Relaxed structures from a DFT study of these cases:
- an N vacancy with added 2 H near the interface of Si2N2O on Si(001)
- an N vacancy near the interface of Si2N2O on Si(001)

They can include metastable forms and reference structures, such as a clean host or a free molecule. Learned potentials proposed many of the starting structures, and made any amorphous part.

A periodic cell (H10N49O25Si161, net moment 1 μB), relaxed in r2SCAN:
245
Lattice="11.5491 0 0 0 11.5491 0 -0.0578 0.2343 28.0609" pbc="T T T"
N 11.331 0.219 0.148
O 7.37 7.503 0.096
N 3.503 3.333 0.357
Si 9.484 3.89 0.719
Si 6.541 11.467 0.657
Si 1.381 0.326 0.893
Si 5.109 3.696 0.912
Si 5.9 7.651 0.857
Si 1.361 7.785 0.908
Si 9.705 0.088 0.975
Si 10.476 7.808 0.988
Si 2.08 4.02 1.152
Si 1.894 9.814 2.048
Si 5.811 1.802 2.089
Si 9.62 5.864 2.063
Si 5.962 9.652 2.102
Si 9.522 2.051 2.247
Si 5.588 5.716 2.16
Si 9.756 9.674 2.251
Si 1.667 2.082 2.412
Si 1.92 5.989 2.356
Si 7.641 5.822 3.43
Si 3.897 9.767 3.376
Si 3.806 1.922 3.478
Si 7.617 1.987 3.583
Si 11.469 5.783 3.587
Si 7.786 9.629 3.57
Si 0.087 9.757 3.62
Si 11.354 2.046 3.739
Si 3.83 5.936 3.674
Si 7.691 0.041 4.916
Si 3.825 0.055 4.886
Si 3.828 3.891 4.863
Si 7.662 3.945 4.885
Si 7.677 7.71 4.905
Si 11.526 7.772 4.912
Si 3.863 7.903 4.905
Si 11.503 0.085 5.017
Si 11.467 3.956 5.043
Si 5.737 3.95 6.247
Si 1.919 0.086 6.297
Si 5.75 0.074 6.261
Si 9.569 0.061 6.341
Si 1.92 3.91 6.267
Si 9.53 3.949 6.333
Si 1.919 7.797 6.262
Si 5.762 7.816 6.29
Si 9.597 7.763 6.289
Si 5.753 2.025 7.612
Si 1.927 5.846 7.606
Si 5.724 5.862 7.628
Si 1.89 9.709 7.648
Si 1.911 2.014 7.652
Si 9.568 2.012 7.671
Si 9.576 5.86 7.681
Si 5.751 9.731 7.658
Si 9.565 9.684 7.679
Si 3.837 2.043 8.995
Si 7.645 2.025 9.028
Si 11.518 2.023 9.002
Si -0.002 5.828 8.979
Si 3.81 5.841 9.008
Si 7.637 5.866 9.017
Si 3.818 9.726 9.015
Si 7.646 9.728 9.049
Si 11.519 9.705 9.015
Si -0.008 7.745 10.332
Si 3.81 7.773 10.337
Si 3.824 0.138 10.359
Si 7.644 0.118 10.408
Si 11.519 0.107 10.361
Si -0.018 3.932 10.398
Si 3.802 3.933 10.412
Si 7.645 3.946 10.404
Si 7.629 7.784 10.374
Si 9.6 0.109 11.723
Si 1.902 0.185 11.715
Si 5.698 7.746 11.722
Si 1.905 7.783 11.706
Si 9.602 7.755 11.652
Si 5.709 0.131 11.769
Si 1.882 3.94 11.812
Si 5.72 3.928 11.779
Si 9.59 3.945 11.75
Si 5.659 9.689 13.017
Si 9.622 9.671 12.981
Si 1.897 9.772 12.963
Si 9.611 2.017 13.121
Si 5.711 5.845 13.14
Si 1.911 5.903 13.139
Si 9.568 5.895 13.085
Si 1.875 2.028 13.237
Si 5.718 2.041 13.202
Si 7.644 9.554 14.219
Si 0.015 9.851 14.319
Si 11.494 6.039 14.432
Si 3.731 9.717 14.394
Si 7.708 1.96 14.502
Si 7.652 5.8 14.478
Si 3.806 2.038 14.649
Si 11.459 2.092 14.61
Si 3.818 5.849 14.57
Si 7.631 11.397 15.583
Si 11.514 4.172 15.82
Si 3.701 7.847 15.828
Si 7.571 7.764 15.754
Si 0.009 8.045 15.751
Si 7.782 3.895 15.889
Si 3.821 11.541 15.875
Si 11.367 11.604 15.882
Si 3.796 3.987 16.082
Si 9.547 8.246 16.9
Si 5.831 10.723 16.904
Si 5.623 8.198 17.1
Si 1.795 11.564 17.124
Si 5.875 3.671 17.234
Si 9.338 11.156 17.151
Si 9.698 4.406 17.283
Si 1.771 4.509 17.288
Si 1.802 7.73 17.282
H 1.799 10.173 17.82
O 9.269 1.035 18.002
N 1.653 6.103 18.05
N 9.092 9.619 18.04
N 6.077 2.21 18.291
H 10.04 3.373 18.283
Si 9.723 6.554 18.415
O 5.265 7.289 18.499
N 1.928 0.839 18.615
O 1.435 3.536 18.575
N 6.292 4.706 18.634
Si 6.157 0.513 18.737
N 8.245 7.167 19.08
Si 1.697 9.286 19.354
Si 8.853 1.478 19.49
Si 1.749 2.276 19.512
Si 6.65 3.283 19.518
Si 5.505 5.975 19.457
Si 8.312 8.865 19.453
Si 1.029 6.315 19.65
N 4.853 11.218 19.613
Si 3.299 0.351 19.677
N 10.981 6.888 19.659
H 3.1 7.554 19.662
O 0.145 9.432 19.816
N 7.504 0.49 19.882
H 7.908 6.695 19.914
O 6.832 9.388 19.937
N 3.395 2.054 20.046
N 8.248 3.033 19.985
N 4.105 5.156 20.067
N 2.299 7.763 20.273
O 10.142 1.186 20.432
N 2.476 10.513 20.406
Si 4.146 3.409 20.732
Si 10.86 8.305 20.658
Si 5.53 10.012 20.746
O 5.744 3.156 20.879
N 1.322 5.273 20.9
O 6.31 6.452 20.852
N 9.276 8.795 20.903
N 0.829 2.474 21.017
Si 2.992 5.458 21.318
N 4.768 8.563 21.451
Si 7.506 0.329 21.594
Si 10.843 2.062 21.609
Si 8.434 3.264 21.706
O 10.048 3.49 21.812
Si 1.364 3.852 21.889
N 3.08 3.87 21.942
Si 3.156 8.102 21.886
N 6.05 11.111 21.991
Si 5.963 7.424 22.132
O 0.039 8.144 22.111
Si 2.374 10.739 22.099
H 7.699 4.432 22.163
N 8.74 10.97 22.313
N 8.044 1.759 22.499
Si 8.733 9.288 22.451
O 3.602 11.684 22.494
N 3.053 6.57 22.593
N 7.224 8.456 22.741
O 1.077 11.424 22.738
N 2.558 9.273 22.918
Si 5.071 0.298 23.156
N 10.759 1.395 23.216
N 5.138 2.006 23.342
Si 9.146 0.697 23.409
H 6.044 2.457 23.399
N 0.82 4.223 23.507
N 5.399 6.367 23.485
H 6.871 8.782 23.643
Si 11.144 8.041 23.693
Si 0.83 1.04 23.859
O 7.962 6.049 23.869
N 10.557 6.476 23.922
N 9.798 9.117 23.865
N 2.222 2.079 23.96
Si 3.798 5.944 24.053
Si 3.891 2.583 24.315
N 3.506 4.283 24.481
Si 11.338 5.094 24.47
Si 6.548 5.928 24.626
Si 2.197 9.367 24.594
Si 1.905 3.621 24.709
Si 9.23 5.93 24.821
N 0.922 8.19 24.795
N 5.297 11.336 24.763
H 1.786 10.703 24.891
N 8.52 11.523 24.886
N 9.887 4.342 25.024
H 5.152 10.382 25.065
O 6.563 4.416 25.201
Si 9.238 10.002 25.249
O 0.574 0.676 25.422
N 3.232 6.754 25.461
O 3.472 9.278 25.659
O 6.452 7.055 25.801
N 0.662 5.551 25.922
Si 1.527 6.987 25.893
Si 5.403 0.928 26.049
N 4.134 2.057 25.979
O 8.098 9.144 26.044
N 6.856 1.904 26.109
O 8.942 6.662 26.244
N 9.794 1.709 26.286
O 10.432 10.462 26.258
Si 8.259 0.943 26.352
N 1.621 3.217 26.358
Si 9.761 3.403 26.444
Si 10.986 0.456 26.525
Si 6.872 3.572 26.584
Si 7.721 7.68 26.605
Si 3.561 7.97 26.647
Si 2.95 2.422 27.163
Si 0.789 4.408 27.283
N 8.362 3.838 27.354
N 1.993 7.734 27.382
O 5.467 11.592 27.421
O 5.774 4.196 27.55
H 10.013 8.206 27.638
N 10.78 3.949 27.698
O 4.737 8.085 27.709
O 2.419 0.996 27.792
N 8.147 0.266 27.987

A periodic cell (H10N49O25Si161, net moment 1 μB), relaxed in r2SCAN:
245
Lattice="11.5491 0 0 0 11.5491 0 -0.0578 0.2343 28.0609" pbc="T T T"
O 7.364 7.49 0.093
N 11.325 0.246 0.165
N 3.5 3.35 0.363
Si 9.491 3.914 0.722
Si 6.54 11.493 0.672
Si 1.382 0.346 0.892
Si 5.104 3.709 0.922
Si 5.9 7.64 0.864
Si 1.369 7.783 0.913
Si 9.7 0.101 0.984
Si 10.483 7.805 0.989
Si 2.075 4.032 1.155
Si 1.897 9.818 2.04
Si 5.814 1.814 2.102
Si 9.625 5.869 2.078
Si 5.963 9.649 2.095
Si 9.523 2.062 2.249
Si 5.592 5.714 2.181
Si 9.755 9.671 2.245
Si 1.671 2.089 2.416
Si 1.924 5.992 2.369
Si 7.646 5.806 3.444
Si 3.898 9.749 3.373
Si 3.808 1.911 3.484
Si 7.622 1.98 3.59
Si 11.474 5.77 3.597
Si 7.787 9.608 3.566
Si 0.089 9.74 3.614
Si 11.356 2.032 3.741
Si 3.831 5.922 3.688
Si 3.831 3.873 4.87
Si 7.668 3.926 4.897
Si 7.68 7.692 4.912
Si 11.53 7.755 4.919
Si 3.866 7.886 4.915
Si 3.825 11.582 4.88
Si 7.695 11.568 4.909
Si 11.506 0.063 5.013
Si 11.473 3.937 5.048
Si 1.924 3.877 6.272
Si 5.74 3.918 6.252
Si 9.537 3.916 6.34
Si 9.6 7.729 6.299
Si 1.922 7.764 6.271
Si 5.765 7.78 6.3
Si 1.923 11.6 6.294
Si 5.751 11.585 6.251
Si 9.573 11.574 6.335
Si 1.918 1.974 7.65
Si 5.753 1.979 7.6
Si 1.933 5.806 7.615
Si 5.731 5.821 7.639
Si 9.575 1.97 7.665
Si 9.579 5.819 7.692
Si 1.894 9.675 7.653
Si 5.755 9.697 7.66
Si 9.569 9.651 7.682
Si 3.844 1.988 8.991
Si 7.644 1.963 9.006
Si 11.525 1.968 8.996
Si 0.003 5.771 8.987
Si 3.818 5.785 9.019
Si 7.642 5.802 9.035
Si 3.824 9.68 9.018
Si 11.524 9.66 9.018
Si 7.648 9.683 9.051
Si -0.004 7.693 10.327
Si 3.819 7.722 10.338
Si 3.831 0.087 10.364
Si -0.012 3.862 10.401
Si 3.815 3.864 10.417
Si 7.644 3.853 10.403
Si 7.633 7.734 10.372
Si 7.647 11.622 10.406
Si 11.526 11.607 10.364
Si 9.607 7.692 11.645
Si 1.909 0.121 11.721
Si 9.589 3.823 11.743
Si 1.91 7.715 11.699
Si 5.707 7.686 11.725
Si 9.602 11.604 11.719
Si 1.893 3.844 11.811
Si 5.729 3.832 11.795
Si 5.718 11.629 11.773
Si 9.533 5.788 13.019
Si 5.674 9.638 13.011
Si 9.626 9.62 12.966
Si 1.905 9.701 12.956
Si 1.922 5.814 13.108
Si 5.736 5.766 13.121
Si 9.641 1.916 13.173
Si 1.887 1.942 13.267
Si 5.708 1.953 13.254
Si 7.66 9.517 14.214
Si 11.456 5.853 14.322
Si 0.016 9.766 14.301
Si 3.744 9.651 14.377
Si 7.72 1.903 14.53
Si 3.842 5.732 14.526
Si 7.669 5.75 14.479
Si 3.783 1.909 14.727
Si 11.504 1.94 14.688
Si 11.471 7.854 15.558
Si 7.644 11.341 15.607
Si 3.771 7.744 15.732
Si 7.589 7.734 15.747
Si -0.029 4.07 15.816
Si 7.801 3.856 15.9
Si 3.761 11.378 15.977
Si 11.476 11.411 15.998
Si 3.792 3.912 16.09
Si 1.764 7.438 16.904
Si 9.578 8.185 16.886
Si 5.838 10.681 16.923
Si 5.64 8.176 17.073
Si 5.883 3.658 17.23
Si 9.378 11.123 17.152
Si 9.723 4.37 17.297
Si 1.762 4.452 17.291
Si 1.831 11.153 17.46
H 1.537 8.515 17.923
O 9.318 0.998 18.016
N 1.645 6.061 17.99
N 9.241 9.583 18.111
N 6.087 2.203 18.292
H 10.063 3.336 18.297
Si 9.757 6.537 18.43
O 5.328 7.29 18.459
O 1.408 3.495 18.567
N 6.311 4.706 18.618
Si 6.169 0.51 18.739
N 1.973 0.82 18.666
N 8.277 7.142 19.104
H 10.926 9.871 19.139
Si 5.521 5.992 19.428
Si 8.876 1.487 19.489
Si 1.75 2.273 19.532
Si 6.657 3.288 19.512
Si 8.318 8.832 19.485
Si 1.774 9.571 19.454
Si 1.152 6.533 19.608
N 11.038 7 19.611
N 4.864 11.246 19.635
Si 3.336 0.418 19.764
O 0.032 9.619 19.846
N 7.525 0.499 19.88
H 7.925 6.662 19.928
O 6.855 9.413 19.936
N 8.258 3.04 19.974
N 4.127 5.171 20.016
N 3.406 2.11 20.067
N 2.106 8.002 20.223
O 10.165 1.22 20.448
N 2.476 10.68 20.596
Si 4.158 3.47 20.726
Si 10.85 8.276 20.73
N 1.358 5.376 20.807
O 6.292 6.498 20.835
Si 5.542 10.043 20.756
O 5.753 3.183 20.875
N 9.27 8.776 20.946
N 0.831 2.546 21.025
Si 3.019 5.525 21.251
N 4.743 8.626 21.411
Si 7.517 0.361 21.594
Si 10.853 2.122 21.624
Si 8.432 3.293 21.693
O 10.041 3.541 21.806
Si 1.361 3.972 21.834
Si 3.076 8.197 21.752
N 3.079 3.953 21.918
N 6.054 11.159 22.001
H 7.687 4.461 22.135
Si 5.916 7.478 22.104
O 0.035 8.246 22.161
Si 2.412 10.819 22.27
N 8.753 11.001 22.317
N 8.053 1.791 22.494
N 3.064 6.66 22.495
Si 8.707 9.32 22.481
O 3.623 0.215 22.677
N 7.182 8.512 22.732
O 1.072 11.466 22.845
N 2.595 9.299 22.961
Si 5.134 0.358 23.212
N 10.756 1.462 23.235
Si 9.151 0.738 23.415
N 5.171 2.072 23.375
H 6.057 2.556 23.439
N 0.826 4.321 23.469
N 5.383 6.418 23.458
H 6.796 8.864 23.61
Si 11.123 8.105 23.742
O 7.945 6.086 23.845
Si 0.822 1.125 23.904
N 10.541 6.531 23.914
N 9.759 9.152 23.902
N 2.211 2.164 23.964
Si 3.771 6.023 23.983
Si 3.887 2.646 24.311
N 3.509 4.359 24.456
Si 11.327 5.147 24.453
Si 6.528 5.986 24.605
Si 2.22 9.388 24.627
Si 1.906 3.713 24.688
Si 9.21 5.971 24.801
N 0.898 8.251 24.832
N 5.386 11.383 24.807
H 1.812 10.728 24.93
N 8.518 11.578 24.893
N 9.879 4.387 25.011
H 5.202 10.435 25.108
O 6.557 4.484 25.214
Si 9.217 10.055 25.276
N 3.205 6.824 25.403
O 0.581 0.742 25.461
O 3.481 9.325 25.719
O 6.439 7.13 25.766
N 0.652 5.588 25.908
Si 1.516 7.024 25.888
N 4.128 2.104 25.973
Si 5.411 0.991 26.073
N 6.859 1.967 26.131
O 8.086 9.204 26.09
O 8.921 6.707 26.22
N 9.79 1.758 26.303
N 1.633 3.282 26.342
O 10.426 10.513 26.267
Si 8.255 0.995 26.364
Si 9.758 3.455 26.439
Si 10.981 0.504 26.544
Si 6.872 3.635 26.592
Si 7.705 7.722 26.598
Si 3.562 7.979 26.648
Si 2.939 2.459 27.152
Si 0.79 4.45 27.278
N 8.366 3.898 27.356
N 2.001 7.72 27.391
O 5.446 11.664 27.453
O 5.771 4.24 27.567
H 10.025 8.183 27.636
N 10.783 3.99 27.693
O 4.733 8.044 27.72
O 2.399 1.034 27.778
N 8.142 0.297 27.992

A periodic cell (H10N49O25Si161, net moment 1 μB), relaxed in r2SCAN:
245
Lattice="11.5491 0 0 0 11.5491 0 -0.0578 0.2343 28.0609" pbc="T T T"
O 7.378 7.482 0.103
N 11.322 0.223 0.177
N 3.507 3.32 0.365
Si 9.496 3.912 0.719
Si 6.546 11.479 0.69
Si 1.377 0.324 0.902
Si 5.107 3.693 0.922
Si 5.915 7.62 0.872
Si 1.361 7.759 0.909
Si 9.699 0.094 0.991
Si 10.476 7.808 0.991
Si 2.08 4.016 1.142
Si 1.895 9.801 2.035
Si 5.82 1.809 2.111
Si 9.621 5.87 2.076
Si 5.966 9.637 2.1
Si 9.523 2.064 2.248
Si 5.594 5.703 2.187
Si 9.755 9.672 2.254
Si 1.668 2.083 2.413
Si 1.92 5.974 2.364
Si 7.646 5.813 3.446
Si 3.894 9.758 3.367
Si 3.805 1.92 3.481
Si 7.625 1.995 3.594
Si 11.47 5.776 3.595
Si 7.785 9.62 3.571
Si 0.091 9.749 3.612
Si 11.354 2.046 3.74
Si 3.826 5.931 3.682
Si 3.819 0.046 4.874
Si 3.825 3.885 4.862
Si 7.666 3.942 4.897
Si 7.675 7.706 4.907
Si 11.526 7.769 4.907
Si 3.856 7.902 4.9
Si 7.691 11.584 4.906
Si 11.503 0.078 5.005
Si 11.465 3.951 5.047
Si 5.745 0.066 6.243
Si 5.733 3.946 6.242
Si 1.916 0.077 6.285
Si 1.919 3.903 6.263
Si 9.532 3.943 6.337
Si 1.915 7.794 6.258
Si 5.754 7.814 6.28
Si 9.596 7.758 6.284
Si 9.569 11.599 6.328
Si 1.908 2.003 7.64
Si 5.743 2.014 7.593
Si 1.925 5.84 7.598
Si 5.714 5.861 7.616
Si 1.884 9.705 7.643
Si 5.744 9.73 7.648
Si 9.565 1.999 7.658
Si 9.573 5.856 7.677
Si 9.562 9.68 7.675
Si 3.831 2.033 8.98
Si 7.634 2.008 8.997
Si 11.514 2.01 8.983
Si -0.004 5.821 8.966
Si 3.806 5.838 8.997
Si 7.627 5.867 8.998
Si 3.812 9.724 9.007
Si 7.637 9.725 9.036
Si 11.515 9.698 9.008
Si 11.511 0.101 10.347
Si -0.015 7.735 10.318
Si 3.804 7.77 10.325
Si 3.817 0.135 10.351
Si 7.633 0.114 10.39
Si 3.795 3.925 10.389
Si 7.625 3.932 10.352
Si 11.521 3.919 10.371
Si 7.62 7.782 10.357
Si 9.592 7.751 11.633
Si 9.588 0.105 11.704
Si 1.891 0.18 11.704
Si 5.719 3.909 11.747
Si 9.56 3.931 11.692
Si 5.693 7.74 11.709
Si 1.897 7.776 11.691
Si 5.703 0.124 11.761
Si 1.873 3.928 11.784
Si 1.881 9.764 12.948
Si 9.531 5.866 13.029
Si 5.657 9.682 13.005
Si 9.618 9.67 12.964
Si 9.58 2.026 13.078
Si 5.717 5.82 13.103
Si 1.898 5.888 13.109
Si 1.86 2.029 13.218
Si 5.712 2.038 13.192
Si 7.644 9.552 14.204
Si 0.001 9.876 14.306
Si 11.449 6.013 14.356
Si 3.721 9.71 14.366
Si 7.703 1.96 14.49
Si 11.417 2.132 14.549
Si 3.826 5.804 14.512
Si 7.644 5.788 14.456
Si 3.799 2.028 14.623
Si 7.62 11.392 15.573
Si 3.72 7.796 15.746
Si 7.565 7.757 15.732
Si 11.485 8.002 15.65
Si 11.342 0.138 15.83
Si 11.488 4.192 15.794
Si 3.799 11.537 15.849
Si 7.787 3.897 15.885
Si 3.787 3.97 16.066
Si 9.53 8.23 16.895
Si 5.809 10.712 16.883
Si 1.764 7.524 17.022
Si 5.611 8.175 17.069
H 1.525 9.987 17.079
Si 9.337 11.164 17.134
Si 1.752 11.467 17.06
Si 5.875 3.656 17.221
Si 9.701 4.43 17.298
Si 1.741 4.457 17.295
O 9.263 1.03 18
N 1.632 6.058 18.03
N 9.098 9.623 18.015
N 6.077 2.187 18.263
H 10.046 3.361 18.256
O 5.306 7.262 18.444
O 1.401 3.355 18.465
Si 9.77 6.588 18.456
H 2.576 9.547 18.499
N 6.295 4.685 18.614
Si 6.145 0.488 18.726
N 1.896 0.605 18.653
N 8.276 7.186 19.099
Si 5.487 5.96 19.424
Si 8.84 1.463 19.492
Si 1.704 2.141 19.47
Si 6.638 3.259 19.501
Si 8.327 8.886 19.46
N 11.041 7.003 19.635
N 4.859 11.181 19.604
Si 3.309 0.296 19.726
Si 1.125 6.472 19.677
Si 1.85 9.405 19.754
O 0.23 9.563 19.827
N 7.488 0.479 19.878
H 7.903 6.711 19.917
N 3.365 2.012 19.979
N 8.239 3.022 19.971
N 4.101 5.109 20.007
O 6.839 9.385 19.951
O 10.119 1.165 20.444
N 2.162 7.815 20.377
Si 10.924 8.414 20.649
Si 4.116 3.379 20.667
N 2.571 10.627 20.726
O 5.711 3.098 20.842
N 1.339 5.257 20.81
O 6.277 6.443 20.824
Si 5.518 9.992 20.763
N 9.321 8.875 20.883
N 0.815 2.44 20.984
Si 3 5.441 21.264
N 4.751 8.562 21.457
Si 7.48 0.337 21.596
Si 10.836 2.052 21.606
Si 8.429 3.267 21.688
O 10.043 3.486 21.793
Si 1.358 3.855 21.816
N 3.074 3.841 21.896
Si 3.107 8.078 21.859
N 6.014 11.128 21.998
H 7.692 4.441 22.132
Si 5.943 7.426 22.105
O 0.01 8.245 22.15
N 8.703 10.982 22.339
Si 8.736 9.299 22.443
Si 2.449 10.755 22.383
N 8.032 1.771 22.492
N 3.066 6.531 22.556
N 7.235 8.438 22.703
O 1.073 11.383 22.9
O 3.616 11.688 22.904
N 2.621 9.212 23.035
N 10.748 1.407 23.224
Si 5.166 0.296 23.273
Si 9.131 0.714 23.414
N 5.184 2.011 23.407
H 6.052 2.529 23.43
N 0.817 4.237 23.451
N 5.405 6.376 23.476
H 6.91 8.717 23.631
Si 11.129 8.077 23.717
Si 0.809 1.074 23.91
O 7.963 6.057 23.868
N 10.556 6.496 23.908
N 9.765 9.132 23.893
N 2.195 2.114 23.971
Si 3.801 5.943 24.018
Si 3.874 2.575 24.31
Si 11.331 5.096 24.417
N 3.511 4.288 24.465
Si 6.547 5.951 24.62
Si 1.897 3.665 24.69
Si 2.212 9.335 24.685
Si 9.235 5.952 24.813
N 0.886 8.199 24.853
N 5.489 11.329 24.859
N 8.532 11.565 24.909
N 9.884 4.357 25.013
H 1.793 10.671 24.987
O 6.563 4.448 25.222
H 5.298 10.383 25.162
Si 9.222 10.03 25.266
N 3.226 6.768 25.426
O 0.57 0.712 25.474
O 6.457 7.089 25.79
O 3.473 9.284 25.777
N 0.684 5.516 25.87
Si 1.523 6.967 25.879
N 4.122 2.039 25.978
Si 5.427 0.957 26.097
O 8.087 9.18 26.083
N 6.864 1.947 26.165
O 8.951 6.694 26.233
N 9.792 1.74 26.332
O 10.418 10.483 26.284
Si 8.259 0.973 26.375
N 1.635 3.223 26.352
Si 9.764 3.437 26.444
Si 10.974 0.474 26.554
Si 6.879 3.615 26.604
Si 7.724 7.7 26.605
Si 3.562 7.921 26.672
Si 2.944 2.413 27.157
Si 0.801 4.411 27.263
N 8.372 3.892 27.363
N 1.993 7.653 27.4
O 5.438 11.652 27.492
O 5.779 4.233 27.576
H 10.019 8.196 27.641
N 10.789 3.985 27.697
O 4.729 7.996 27.749
O 2.407 0.997 27.803
N 8.143 0.276 28.009

A periodic cell (H10N49O25Si161, charge -1), relaxed in r2SCAN:
245
Lattice="11.5491 0 0 0 11.5491 0 -0.0578 0.2343 28.0609" pbc="T T T"
O 7.384 7.493 0.102
N 11.321 0.222 0.168
N 3.503 3.329 0.365
Si 9.493 3.906 0.711
Si 6.543 11.477 0.677
Si 1.373 0.33 0.896
Si 5.105 3.694 0.919
Si 5.916 7.625 0.865
Si 1.364 7.766 0.903
Si 9.698 0.093 0.983
Si 10.476 7.81 0.992
Si 2.074 4.022 1.138
Si 1.89 9.808 2.037
Si 5.813 1.807 2.107
Si 9.619 5.868 2.072
Si 5.963 9.641 2.098
Si 9.519 2.062 2.246
Si 5.593 5.707 2.183
Si 9.753 9.675 2.254
Si 1.661 2.089 2.411
Si 1.916 5.98 2.362
Si 7.644 5.815 3.446
Si 3.891 9.762 3.369
Si 3.798 1.922 3.481
Si 7.619 1.994 3.592
Si 11.466 5.78 3.595
Si 7.781 9.624 3.572
Si 0.086 9.755 3.617
Si 11.349 2.05 3.741
Si 3.824 5.934 3.679
Si 3.813 0.05 4.878
Si 3.82 3.889 4.863
Si 7.66 3.942 4.898
Si 7.67 7.71 4.909
Si 11.519 7.773 4.912
Si 3.851 7.904 4.902
Si 7.685 11.588 4.912
Si 11.495 0.084 5.012
Si 11.458 3.955 5.05
Si 5.726 3.949 6.247
Si 1.91 0.082 6.292
Si 5.738 0.07 6.251
Si 9.561 0.057 6.338
Si 1.912 3.907 6.268
Si 9.524 3.947 6.342
Si 1.909 7.797 6.263
Si 5.748 7.816 6.285
Si 9.589 7.762 6.291
Si 1.899 2.009 7.649
Si 5.735 2.019 7.604
Si 1.916 5.844 7.605
Si 5.706 5.864 7.624
Si 9.554 2.007 7.672
Si 9.563 5.86 7.686
Si 1.876 9.708 7.651
Si 5.735 9.732 7.656
Si 9.553 9.684 7.684
Si 3.822 2.038 8.993
Si 7.621 2.018 9.016
Si 11.505 2.016 8.996
Si -0.013 5.825 8.976
Si 3.797 5.843 9.007
Si 7.617 5.871 9.011
Si 3.804 9.727 9.017
Si 7.626 9.729 9.047
Si 11.506 9.701 9.018
Si 11.525 7.739 10.33
Si 3.792 7.774 10.338
Si 3.806 0.138 10.362
Si 7.62 0.118 10.403
Si 11.501 0.105 10.359
Si 3.784 3.931 10.404
Si 7.609 3.942 10.378
Si 11.511 3.926 10.387
Si 7.607 7.786 10.371
Si 9.58 7.755 11.645
Si 9.575 0.105 11.715
Si 1.881 0.179 11.719
Si 9.55 3.94 11.712
Si 5.679 7.747 11.728
Si 1.886 7.78 11.707
Si 5.69 0.127 11.778
Si 1.863 3.936 11.802
Si 5.697 3.928 11.778
Si 5.638 9.686 13.028
Si 9.606 9.672 12.978
Si 1.87 9.766 12.967
Si 9.571 2.026 13.091
Si 5.68 5.842 13.145
Si 1.885 5.894 13.132
Si 9.525 5.876 13.051
Si 1.85 2.031 13.23
Si 5.696 2.043 13.208
Si 7.631 9.552 14.22
Si -0.015 9.849 14.324
Si 11.44 6.026 14.382
Si 3.705 9.698 14.396
Si 7.691 1.963 14.5
Si 7.627 5.801 14.469
Si 3.783 2.031 14.643
Si 11.409 2.123 14.563
Si 3.789 5.852 14.573
Si 7.606 11.397 15.585
Si -0.021 7.994 15.7
Si 11.479 4.186 15.798
Si 3.612 7.834 15.845
Si 7.546 7.763 15.756
Si 11.343 11.668 15.836
Si 7.777 3.904 15.891
Si 3.779 11.534 15.865
Si 3.767 3.977 16.081
Si 9.535 8.225 16.89
Si 5.797 10.716 16.897
Si 5.573 8.18 17.075
Si 9.336 11.164 17.132
Si 1.74 11.445 17.093
Si 5.864 3.658 17.227
H 1.478 9.972 17.215
Si 9.694 4.436 17.302
Si 1.721 4.466 17.309
Si 1.697 7.701 17.305
O 9.261 1.031 18.001
N 1.598 6.038 18.038
N 9.097 9.625 18.003
N 6.076 2.192 18.267
H 10.032 3.355 18.251
O 1.397 3.358 18.481
Si 9.773 6.592 18.473
O 5.303 7.26 18.455
H 3.026 9.707 18.536
N 6.296 4.687 18.615
Si 6.137 0.496 18.739
N 1.883 0.627 18.651
N 8.278 7.195 19.108
Si 5.474 5.952 19.426
Si 8.84 1.466 19.492
Si 1.714 2.139 19.477
Si 6.637 3.263 19.505
Si 8.343 8.896 19.455
Si 1.937 9.224 19.452
N 4.871 11.201 19.628
Si 3.281 0.238 19.726
Si 1.12 6.439 19.678
N 11.032 6.974 19.664
O 0.311 9.518 19.749
N 7.49 0.486 19.883
H 7.894 6.723 19.921
N 3.363 1.98 20
N 8.239 3.026 19.975
N 4.093 5.089 20
O 6.856 9.391 19.957
N 2.222 7.738 20.35
O 10.119 1.169 20.445
Si 10.979 8.44 20.608
N 2.545 10.519 20.643
Si 4.109 3.358 20.67
O 5.712 3.095 20.847
N 1.326 5.24 20.832
O 6.272 6.424 20.826
Si 5.521 9.992 20.757
N 9.369 8.915 20.855
N 0.82 2.431 20.998
Si 2.992 5.447 21.253
N 4.768 8.558 21.455
Si 7.481 0.333 21.598
Si 10.839 2.05 21.608
Si 8.43 3.264 21.69
O 10.044 3.481 21.803
Si 1.366 3.845 21.823
Si 3.112 8.079 21.83
N 3.079 3.842 21.901
N 6.029 11.109 22.008
H 7.693 4.436 22.141
Si 5.953 7.423 22.096
O 0.035 8.258 22.129
Si 2.42 10.717 22.283
N 8.71 10.983 22.336
Si 8.763 9.299 22.414
N 8.032 1.77 22.498
N 3.075 6.531 22.554
N 7.269 8.419 22.679
O 3.594 11.676 22.791
O 1.071 11.361 22.874
N 2.629 9.208 23.014
Si 5.124 0.277 23.238
N 10.754 1.398 23.225
Si 9.135 0.711 23.408
N 5.176 1.99 23.398
H 6.055 2.489 23.396
N 0.821 4.224 23.465
N 5.413 6.379 23.481
H 6.956 8.698 23.611
Si 11.15 8.08 23.69
Si 0.82 1.047 23.89
O 7.97 6.056 23.878
N 10.57 6.498 23.901
N 9.781 9.132 23.877
N 2.208 2.091 23.974
Si 3.802 5.941 24.009
Si 3.884 2.574 24.302
Si 11.342 5.099 24.421
N 3.514 4.281 24.465
Si 6.551 5.943 24.621
Si 1.905 3.642 24.681
Si 2.23 9.342 24.654
Si 9.248 5.959 24.811
N 0.899 8.207 24.839
N 5.424 11.321 24.838
N 8.529 11.555 24.903
N 9.891 4.362 25.015
H 1.824 10.678 24.976
H 5.239 10.375 25.146
O 6.563 4.437 25.217
Si 9.227 10.021 25.249
N 3.227 6.754 25.432
O 0.572 0.701 25.462
O 6.463 7.068 25.806
O 3.487 9.273 25.757
N 0.665 5.539 25.888
Si 1.523 6.978 25.874
N 4.127 2.049 25.981
Si 5.416 0.946 26.078
O 8.092 9.171 26.067
N 6.86 1.932 26.155
O 8.964 6.694 26.237
N 9.791 1.734 26.324
N 1.633 3.231 26.349
O 10.414 10.478 26.279
Si 8.259 0.963 26.363
Si 9.765 3.432 26.436
Si 10.974 0.467 26.54
Si 6.877 3.601 26.595
Si 7.731 7.695 26.602
Si 3.567 7.919 26.661
Si 2.945 2.422 27.151
Si 0.796 4.419 27.257
N 8.371 3.88 27.356
N 1.996 7.669 27.396
O 5.442 11.639 27.475
O 5.784 4.221 27.575
H 10.016 8.205 27.644
N 10.788 3.974 27.697
O 4.73 7.998 27.746
O 2.407 1.007 27.803
N 8.142 0.273 28.005
